Simulation summary

| formula | space group | system | theory | result | measured |
|---|---|---|---|---|---|
| elpasolite Cs₂AgBiBr₆ | - | P = 4 GPa | HSE06@PBE | computed Eg 1.91 eV | Cs2AgBiBr6 (elpasolite (double perovskite), Fm-3m) at ambient pressure: band gap = 2.19 eV (powder, indirect) |
| Nb₂TiMo | Cmm2, no. 35 | - | MACE-MPA-0 (machine-learned potential) | minimum optical phonon frequency ω_min at the Γ point (imaginary modes negative) 79.28 cm^-1 | - |
| KZnAs | P-6m2, no. 187 | - | DFT-PBEsol | formation enthalpy -0.43 eV/atom | - |
| Ba₂AuCu | R3m, no. 160 | - | PET-OMAD-S (machine-learned potential) | atomic volume 38.0 A^3/atom | - |
| Sr₄PbS₅ | I4/m, no. 87 | - | DFT-PBEsol | hole effective mass (harmonic mean over directions) 0.409 m₀; arithmetic mean of the Voigt and Reuss shear moduli 32.76 GPa; modulus of elasticity (Hill average) 81.92 GPa; c11 115.4 GPa; c12 29.59 GPa | - |
| CsKRbBiF₆ | R3, no. 146 | - | DFT-PBEsol | ⟨ε∞⟩ 2.323; polarization-averaged long-wavelength refractive index 1.524; extraordinary minus ordinary refractive index -0.016 | - |
| MgAl₂Ge₂ | P-3m1, no. 164 | - | DFT-HSE06 | atomic volume 19.7 A^3/atom | - |
| CoNi₃Pd₂ | P3m1, no. 156 | - | DFT-HSE06 | atomic volume 13.2 A^3/atom | - |
| BaZrAg | P4/nmm, no. 129 | - | DFT-HSE06 | formation enthalpy 0.19 eV/atom | - |
| In₂SbBi | I-42d, no. 122 | - | AM05 | formation enthalpy -0.03 eV/atom | - |
| Ga3AlP3Sb | Amm2 | on the lattice of Ga3AlP3As | DFT-HSE06 | computed Eg 1.05 eV | - |
| MgCd₂STe₂ | P3m1, no. 156 | - | DFT-r2SCAN | bulk modulus K 43 GPa | - |